Calculated properties

When SrSn4Se4S (Immm) is calculated with PET-OMat-S (machine-learned potential) (remark: without LO-TO splitting), the highest Γ-point phonon frequency is 192 1/cm. When ScPt2Pb (Cmcm) is calculated with GGA-PBEsol (remark: without LO-TO splitting), the highest Γ-point phonon frequency is 247 1/cm. When C23H11F5O2S2 (P-1) (at 0.5 GPa) is calculated with r2SCAN+D3(BJ) (remark: without LO-TO splitting), the highest Γ-point phonon frequency is 3274 1/cm. We ran r2SCAN+D3(BJ) on C4H8N10O8 (P-1) (at 3 GPa) (remark: without LO-TO splitting) and found that its highest Γ-point phonon frequency is 3481 1/cm. We ran r2SCAN+D3(BJ) on CBr4 phase II (at 2 GPa) (remark: without LO-TO splitting) and found that its highest Γ-point phonon frequency is 660 1/cm. When GaIn5N3Sb3 (Pmm2) is calculated with SevenNet-l3i5 (machine-learned potential) (remark: doubtful: it relaxed to a cell whose proportions differ from the given one's by over 8%; without LO-TO splitting), the highest Γ-point phonon frequency is 468 1/cm. We ran PET-OMat-S (machine-learned potential) on Rb2LiMnH6 (P-3m1) (remark: without LO-TO splitting) and found that its highest Γ-point phonon frequency is 1544 1/cm. We ran rVV10 on FePdAs (P4/nmm) (remark: without LO-TO splitting) and found that its highest Γ-point phonon frequency is 286 1/cm. We ran r2SCAN+D3(BJ) on CH6BF4N3 (R3m) (at 1 GPa) (remark: without LO-TO splitting) and found that its highest Γ-point phonon frequency is 3640 1/cm. We ran rVV10 on C28H14Cl2N4 (P-1) (remark: without LO-TO splitting) and found that its highest Γ-point phonon frequency is 3124 1/cm. When Ta4FeIr3 (I4/mmm) is calculated with r²SCAN (remark: without LO-TO splitting), the highest Γ-point phonon frequency is 228 1/cm. When cubic Laves phase CaPd2 is calculated with GGA-PBEsol (remark: without LO-TO splitting), the highest Γ-point phonon frequency is 258 1/cm. When W2CoAg (Pmm2) is calculated with SevenNet-l3i5 (machine-learned potential) (remark: without LO-TO splitting), the highest Γ-point phonon frequency is 232 1/cm. We ran MACE-MPA-0 (machine-learned potential) on MoCr3 (Cmcm) (remark: without LO-TO splitting) and found that its highest Γ-point phonon frequency is 313 1/cm. We ran BEEF-vdW on RhSbS (Pmn2_1) (remark: without LO-TO splitting) and found that its highest Γ-point phonon frequency is 314 1/cm. When Ta2W2Ir (I4/mmm) is calculated with HSE (remark: without LO-TO splitting), the highest Γ-point phonon frequency is 206 1/cm. When Y5HfZn6 (Immm) is calculated with PET-MAD-S 1.6 (machine-learned potential) (remark: without LO-TO splitting), the highest Γ-point phonon frequency is 180 1/cm. We ran PET-OMAD-S+D3(BJ) (machine-learned potential) on As2SnTeSe4 (P1) (remark: without LO-TO splitting) and found that its highest Γ-point phonon frequency is 249 1/cm. We ran optB88-vdW on TiAgAl (P63/mmc) (remark: without LO-TO splitting) and found that its highest Γ-point phonon frequency is 295 1/cm. When C10H16O5 (P1) is calculated with rVV10 (remark: without LO-TO splitting), the highest Γ-point phonon frequency is 3345 1/cm. When Au4InSb3 (Cmmm) is calculated with GGA-PBEsol (remark: without LO-TO splitting), the highest Γ-point phonon frequency is 139 1/cm. We ran GGA-PBEsol on Pb4HgS5 (I4) (remark: without LO-TO splitting) and found that its highest Γ-point phonon frequency is 223 1/cm. When CoPdNi4 (C2/m) is calculated with GGA-PBEsol (remark: without LO-TO splitting), the highest Γ-point phonon frequency is 293 1/cm. We ran PET-OMat-S (machine-learned potential) on FeCo3Pd3 (Cm) (remark: without LO-TO splitting) and found that its highest Γ-point phonon frequency is 251 1/cm.